{"formula": "an isolated pair of neutral Ni and Pb atoms", "case": "lowest electronic state found, relative to the separate atoms", "xc": "scalar-relativistic Hartree-Fock", "remark": "not checked against measurements; lacks spin-orbit coupling, which matters here", "interaction energy (1.6 Å apart) [eV]": 15.76, "interaction energy (1.8 Å apart) [eV]": 7.173, "interaction energy (2 Å apart) [eV]": 3.227, "interaction energy (2.2 Å apart) [eV]": 1.161}
{"formula": "Ti2N", "sg": "P42/mnm", "case": "interstitial Au", "xc": "PBEsol on r²SCAN geometries", "remark": "not checked against measurements", "solution energy (against bulk Au) [eV]": 4.78}
{"formula": "bare Ru(0001)", "case": "reaction HfCp(NMe2)3 → C11H22HfN3* + H* (by C-H scission; HfCp(NMe2)3 = (cyclopentadienyl)tris(dimethylamido)hafnium) at a full inhibitor layer of pivalic acid (bound by tBuCOOH → C5H9O2* + ½ H2; 3.8 per nm²), less one molecule per cell,, 1.57 nm² cell", "xc": "optB88-vdW//r²SCAN+rVV10", "remark": "not checked against measurements; the inhibitors move aside, over an unknown barrier", "reaction energy (from the separated reactants to the adsorbed products) [eV]": -0.57}
{"formula": "substitutional N at the O site in low-density amorphous InGaZnO4 (ρ = 5.53 g/cm³)", "case": "at an O site originally bonded to Ga at 1.90 Å, Zn at 2.02 Å, In at 2.11 Å, Zn at 2.12 Å, Fermi level at the conduction band minimum, against ½N2 and ½O2", "xc": "HSE06", "remark": "a learned potential made the glass; not checked against measurements, and a related check on crystals missed; a single hole may be bound too weakly; one site in one model", "formation energy (charge 0) [eV]": 4.95}
{"formula": "pair of neutral Li and Fe atoms in vacuum", "case": "lowest electronic state found, positive if the Fe end is positive", "xc": "scalar-relativistic r²SCAN", "dipole moment (0.3 Å apart) [D]": 1.95, "dipole moment (0.35 Å apart) [D]": 2.11, "dipole moment (0.4 Å apart) [D]": 2.28, "dipole moment (0.45 Å apart) [D]": 2.42, "dipole moment (0.5 Å apart) [D]": 2.53, "dipole moment (0.6 Å apart) [D]": 2.60}
{"formula": "HfCl4(PH3)⁺ → HfCl4⁺ + PH3 (gas phase)", "xc": "ωB97M-V//ωB97X-D3(BJ)", "remark": "not checked against measurements", "dissociation energy at 0 K [eV]": 2.07}
{"formula": "monoclinic HfO2(-111) hydroxylated to 2.3 bridged and 2.3 terminal OH groups/nm²", "case": "C atom (bonded to O and Ru; one of 3 alike) of intact adsorbed tricarbonyl(2,3-dimethylbutadiene)ruthenium, coverage 0.76 per nm²", "xc": "r²SCAN ΔSCF on r²SCAN+rVV10 geometries", "remark": "its lab check passed, but had no case like this; less sure, as electrons probably drifted into a level that the hole pulls down", "core-level C 1s binding energy (from the vacuum level of the adsorbate-free surface, calibrated to one measured line) [eV]": 292.99}
{"formula": "elementary step CFCO* + * → CF* + CO* on Rh(211)", "xc": "rev-vdW-DF2", "C-C distance in the transition state (breaking bond) [Å]": 1.92, "magnitude of the transition state's imaginary frequency (rigid slab) [cm-1]": 573, "net Bader charge on the adsorbate in the transition state [e]": -0.51, "zero-point correction to the forward barrier [eV]": -0.06}
{"formula": "Zr(NEtMe)4 adsorbed on α-cristobalite SiO2(101) with 4.9 single silanols per nm²", "case": "coverage 0.61 per nm², reacted: ZrC12H34N4 (with H2 from the surface, on O)", "xc": "rev-vdW-DF2//r²SCAN+rVV10", "remark": "the same calculation in r2SCAN+rVV10 missed its lab check; other products may be lower", "reactive adsorption energy from the gas (negative if exothermic) [eV]": -2.68}
{"formula": "ZnO:Ta (P63mc, [Ta] = 1.2×10²¹ cm⁻³, 2.78% of Zn sites)", "case": "periodic array of neutral dopants, at the undoped r2SCAN lattice, site symmetry 3m, no spin-orbit coupling", "xc": "HSE06 on r²SCAN geometries", "remark": "not checked against measurements", "calculated band gap of the undoped host [eV]": 2.514}
{"formula": "CaSb2", "sg": "P21/m", "case": "r2SCAN structure, axes b < a < c", "xc": "LAK + Boltzmann transport with a constant mean free path", "remark": "the same calculation in r2SCAN missed its lab check; without dispersion, so weakly bound layers or chains may lie too far apart; a component's sign depends on the scattering that is assumed; so anisotropic that a polycrystal's value can lie far from the mean", "ordinary weak-field Hall coefficient at 295 K (negative if electron-like) (averaged over directions) [×10⁻¹⁰ m³/C]": 1.25}
{"formula": "HfO4Zr", "sg": "Pc", "case": "V_Hf, polar orthorhombic phase, Hf and Zr in alternate (001) planes, charge -2", "xc": "r2SCAN", "Bader charge of O (one atom 1.7 Å from the defect's centre) [e]": -0.63, "Bader charge of O (one atom 2.1 Å from the defect's centre) [e]": -0.77, "Bader charge of O (one atom 2.3 Å from the defect's centre) [e]": -1.25, "Bader charge of O (mean over 2 atoms 2.4 Å from the defect's centre) [e]": -1.28, "Bader charge of O (mean over 2 atoms 2.5 Å from the defect's centre) [e]": -1.25, "Bader charge of O (one atom 3.3 Å from the defect's centre) [e]": -1.32}